Computed values

crystal; functional; ρ_mass [g cm⁻³]; atomic number density ρ_0 [atoms/nm³]; cation coordination number (average)
a-Si0.72Sc0.15Ti0.07Ta0.06OxNy (N/(N+O) = 0.37); a learned potential; 3.223; 77.508; 4.352